K5NaSe3 in #189 by DFT (PBEsol) (remark: doubtful: it includes the strain energy of another functional's geometry) → ΔE_f -0.9 eV per atom
EuTe in Fm-3m by MACE-MPA-0 (machine-learned potential) → ΔE_f -1.7 eV per atom; vs measured: formation enthalpy -2.021 eV/atom
CaBGeN in P4/nmm by PET-OMAD-S (machine-learned potential) → ΔE_f -0.6 eV per atom
ordered AlAs0.75P0.25 in #215 by r2SCAN meta-GGA → ΔE_f -0.7 eV per atom
Au2CuSn in P-6m2 by PET-OMat-S (machine-learned potential) (remark: doubtful: it relaxed to a cell whose proportions differ from the given one's by over 8%) → ΔE_f 0.0 eV per atom
ordered AlSe0.5S0.5 in #187 by DFT-LDA (remark: doubtful: it includes the strain energy of another functional's geometry) → ΔE_f -0.8 eV per atom
ordered Mo0.75W0.25S2 in #44 by rev-vdW-DF2 → ΔE_f -1.0 eV per atom
Pd2InAs in #31 by PET-OMat-S (machine-learned potential) → ΔE_f -0.4 eV per atom
YSc2Al2N5 in #160 by MACE-MPA-0 (machine-learned potential) → ΔE_f -1.5 eV per atom
Ga3Al3P5As in #25 by PBE+D3(BJ) (remark: doubtful: it includes the strain energy of another functional's geometry) → ΔE_f -0.5 eV per atom
TiSiC2 in #156 by PET-OMat-S+D3(BJ) (machine-learned potential) → ΔE_f -0.2 eV per atom
Sc6InN7 in C2/m by DFT (PBE) (remark: doubtful: it includes the strain energy of another functional's geometry) → ΔE_f -1.8 eV per atom
ordered WSe0.5Te1.5 in #164, P-3m1 ordering, 20% unlike pairs by r²SCAN+rVV10 → ΔE_f -0.2 eV per atom
AgAuNi2In8 in #89 by PET-OMat-S (machine-learned potential) → ΔE_f -0.1 eV per atom
CdSMoO6 in #113 by rev-vdW-DF2 → ΔE_f -1.5 eV per atom
PbZrO3 in #99 by DFT-LDA (remark: doubtful: it includes the strain energy of another functional's geometry) → ΔE_f -2.9 eV per atom